Calculated properties

When the gas-phase fragmentation of the rearranged RuH2Cl⁺ cation to RuHCl⁺ and atomic hydrogen is calculated with ωB97M-V//ωB97X-D3(BJ) (remark: not checked against measurements; a ground state's spin is unsure), the dissociation energy (T = 0 K) is 2.80 eV. We ran RPBE//rev-vdW-DF2 on the reaction TiBr4* + Al* → TiBr3* + AlBr* on Al-terminated γ-TiAl(110) (remark: this method puts whole depositions too far uphill; may include the slab's own magnetism) and found that its surface reaction energy ΔE, each adsorbate in its own cell is -0.79 eV. We ran scalar-relativistic r2SCAN on an isolated neutral Se–Hf atom pair (lowest electronic state found) and found that its gap from the lowest to the next electron configuration found with the atoms 1.4 Å apart is 0.02 eV, its gap from the lowest to the next electron configuration found with the atoms 1.5 Å apart is 0.27 eV, its gap from the lowest to the next electron configuration found with the atoms 1.6 Å apart is 0.41 eV, its gap from the lowest to the next electron configuration found with the atoms 1.8 Å apart is 0.49 eV, its gap from the lowest to the next electron configuration found with the atoms 2 Å apart is 0.45 eV and its gap from the lowest to the next electron configuration found with the atoms 2.2 Å apart is 0.37 eV. When an O atom (bonded to 1 In and 2 Zn; to 1 In, 1 Ga and 2 Zn without the defect; 3.40 Å from the defect) at interstitial H (charge +1; as a hydroxyl; nearest metals Ga at 2.4 Å, In at 2.4 Å, In at 2.7 Å, Zn at 2.8 Å and Zn at 3.0 Å) in amorphous 2:1:2 indium-gallium-zinc oxide is calculated with r²SCAN (remark: not checked against measurements; a learned potential made the glass; without the cell's charged background, about 0.2 eV higher per unit of positive charge; with the core hole its sign may differ), the O 1s binding energy shift in the initial-state approximation, relative to the O mean in the pristine film is -0.46 eV and the initial-state O 1s core-level binding energy shift relative to the same atom in the defect-free structure is -0.52 eV. We ran r2SCAN with HSE06 band edges on an As-for-F substitution in alpha-CaF2 (remark: the host's gap may be too narrow) and found that its (-/2-) defect level above the top of the valence band is 6.93 eV and its (-/2-) defect level below the bottom of the conduction band is 2.51 eV. When the reaction CNH* → CN* + H* on Rh(111) is calculated with harmonic transition-state theory on RPBE//rev-vdW-DF2, the base-10 logarithm of the forward reaction rate constant in s⁻¹ at 200 °C is 1.9, the base-10 logarithm of the forward reaction rate constant in s⁻¹ at 300 °C is 3.9, the base-10 logarithm of the forward reaction rate constant in s⁻¹ at 400 °C is 5.2 and the log10 of the reverse rate constant in s⁻¹ at 300 °C, per site at unit coverages is 6.7. We ran transition-state theory on r2SCAN+rVV10 on the reaction [C4H9O3P]H* + Hf(NEtMe)4 → [C4H9O3P]Hf(NEtMe)3* + HNEtMe (Hf(NEtMe)4 = tetrakis(ethylmethylamido)hafnium) at a full inhibitor layer of butylphosphonic acid (bound by BuPO3H2 → PC4H10O3* + ½ H2; 5.4 per nm²), less one molecule per cell, on clean copper (111) surface (1.48 nm² cell, gas at 10 Pa) (remark: not checked against measurements; an unconfirmed saddle; the reference layer relaxed to a lower form; with estimated vibrations) and found that its Arrhenius activation energy of the reaction from the adsorbed state at 250 °C is 1.44 eV, its log10 of the pre-exponential factor for the reaction from the adsorbed state in s⁻¹ at 250 °C is 10.9, its base-10 logarithm of the unimolecular rate constant from the adsorbed state in s⁻¹ at 250 °C is -3.0 and its log10 γ (γ = reaction probability per collision) at 250 °C is -18.5. We ran HISS on a H interstitial defect next to an O vacancy in beta-Ga2O3 (on the O site with 4 Ga neighbours at a mean 2.01 Å, net spin 0 μB at charge +3 and 1 μB at charge +2, in a metastable form at charge +2) (remark: one charge is never the lowest (negative U); the pair isn't bound at some charges; from an extrapolated curve; such values missed their lab check) and found that its lattice relaxation energy in charge state +2, starting from the relaxed structure of charge state +3 is 1.04 eV and its dimensionless Huang–Rhys coupling constant S for the defect relaxing in charge state +2 from its charge +3 geometry is 22.